a-Ga-Zn-O (cation ratio Ga:Zn = 1:1), defectless
functional: r²SCAN
remark: such values missed their lab check; a learned potential made the glass
mean size of the quadrupole coupling C_Q of ⁶⁷Zn, highest of 8 quenched samples: 23.5 MHz
1σ quench-to-quench scatter of the mean absolute C_Q of ⁶⁷Zn (8 quenched samples): 1.2 MHz
gallium-71 mean absolute C_Q (average of 8 quenched samples): 15.8 MHz
mean size of the quadrupole coupling C_Q of ⁷¹Ga, lowest of 8 quenched samples: 13.9 MHz
average magnitude of the ⁷¹Ga quadrupole coupling constant C_Q, maximum of 8 quenched samples: 16.8 MHz
1σ sample-to-sample spread in the mean absolute ⁷¹Ga quadrupolar coupling constant C_Q across 8 quenched samples: 0.9 MHz

In-Ga-Zn oxide (amorphous, 5:1:6 metal atomic ratio), 36 Zn atoms, defect-free, melt-quenched sample 5
functional: r2SCAN with semicore states
remark: such values missed their lab check; a learned potential made the glass
absolute zinc-67 quadrupolar coupling C_Q averaged over all zinc atoms: 22.6 MHz
average absolute ⁶⁷Zn NQCC (C_Q) across the 3 sites bonded to 3 O atoms: 54.9 MHz
average absolute ⁶⁷Zn NQCC (C_Q) across the 22 sites bonded to 4 O atoms: 20.9 MHz
average absolute ⁶⁷Zn NQCC (C_Q) across the 11 sites bonded to 5 O atoms: 17.3 MHz

In-Ga-Zn oxide (amorphous, 2:3:1 metal atomic ratio), 12 Zn atoms, defect-free, melt-quenched sample 8
functional: LAK on r2SCAN geometries
remark: such values missed their lab check; a learned potential made the glass
absolute zinc-67 quadrupolar coupling C_Q averaged over all zinc atoms: 21.7 MHz
average absolute ⁶⁷Zn NQCC (C_Q) across the 10 sites bonded to 4 O atoms: 24.4 MHz

amorphous In-Ga-Zn oxide (In:Ga:Zn = 10:1:1), 6 Zn atoms, defect-free, quenched sample 6
functional: LAK on r2SCAN geometries
remark: such values missed their lab check; a learned potential made the glass
absolute zinc-67 quadrupolar coupling C_Q averaged over all zinc atoms: 19.0 MHz
average absolute ⁶⁷Zn NQCC (C_Q) across the 4 sites bonded to 4 O atoms: 20.1 MHz

a-Ga-Zn-O (cation ratio Ga:Zn = 5:1), defectless
functional: LAK on r2SCAN geometries
remark: such values missed their lab check; a learned potential made the glass
mean size of the quadrupole coupling C_Q of ⁶⁷Zn, highest of 8 quenched samples: 24.0 MHz
1σ quench-to-quench scatter of the mean absolute C_Q of ⁶⁷Zn (8 quenched samples): 2.3 MHz
gallium-71 mean absolute C_Q (average of 8 quenched samples): 16.5 MHz
mean size of the quadrupole coupling C_Q of ⁷¹Ga, lowest of 8 quenched samples: 15.3 MHz
average magnitude of the ⁷¹Ga quadrupole coupling constant C_Q, maximum of 8 quenched samples: 17.8 MHz
1σ sample-to-sample spread in the mean absolute ⁷¹Ga quadrupolar coupling constant C_Q across 8 quenched samples: 0.8 MHz

amorphous Ga-Zn oxide (Ga:Zn = 1:2), 48 Zn atoms, defect-free, quenched sample 7
functional: LAK on r2SCAN geometries
remark: such values missed their lab check; a learned potential made the glass
absolute zinc-67 quadrupolar coupling C_Q averaged over all zinc atoms: 24.2 MHz
average absolute ⁶⁷Zn NQCC (C_Q) across the 45 sites bonded to 4 O atoms: 23.2 MHz